Calculated properties

| formula | space group | system | theory | remark | result |
|---|---|---|---|---|---|
| diamond cubic Si | Fd-3m | B on Si's site next to Zn on Si's site, net spin 0 μB at charge -1 and 1 μB at charge -2 | HISS | the pair isn't bound at some charges; other motions may carry the capture; such barriers missed their lab check, and real ones can be far lower | Marcus capture barrier (hole capture at charge -2) 0.45 eV |
| monoclinic HfO$_{2}$ | No. 14 | interstitial H next to a substitutional N impurity at the O site, O site surrounded by 3 Hf atoms averaging 2.08 Å away, m$_{tot}$(q = +2) = 0 μB, m$_{tot}$(q = +1) = 1 μB | r²SCAN | one charge is never the lowest (negative U); one vibration describes it poorly; the host also self-traps holes; from an extrapolated curve; such barriers missed their lab check, and real ones can be far lower | Marcus capture barrier (hole capture at charge +1) 0.37 eV |